* Lu4NiGa12 (space group Im-3m, No. 229), Zr on the Lu site, 1 in 8: r²SCAN lattice parameter along the a axis 8.372 Å, mean dopant-site bond length (CN = 12) 2.952 Å, lattice volume change on a per-atom basis -0.635 %
* ordered SnS0.5Se1.5 (space group P2/m, No. 10), two-dimensional structure, 2 layers: vdW-DF-C09 ionization energy 6.2 eV
* AlSe, two-dimensional structure: r²SCAN mean nearest-neighbour (NN) spacing 2.452 Å, thickness t measured between outermost atomic centres 5.447 Å, lattice parameter along the a axis 3.767 Å, unit-cell parameter b 22.18 Å, avg. distance from Se to its 3 NNs 2.457 Å
* SrCu2Sn (space group R-3m), (11-20) surface, 6.7 Å film: r²SCAN mean nearest-neighbour (NN) spacing 2.679 Å, slab thickness between the outermost nuclei 4.675 Å, minimum nearest-neighbour distance 2.545 Å
* WRuCu2Al6(010) surface (space group Amm2, No. 38), 4.3 Å film: r2SCAN+SOC (remark: doubtful: it includes the strain energy of another functional's geometry) E_surf 1.5 J m-2
* Ti4SnC2P(11-20) surface (space group P-6m2, No. 187), 6.3 Å film: HSE (remark: doubtful: it includes the strain energy of another functional's geometry) E_surf 2.4 J m-2
* CoSb2-type IrN2, Te on the Ir site, 1 in 16: r2SCAN+D3(BJ)-ATM energy of substitution 3.7 eV
* Na2UF6 (space group P321): HSE12 (remark: doubtful) computed max. energy gap near EF 4.400 eV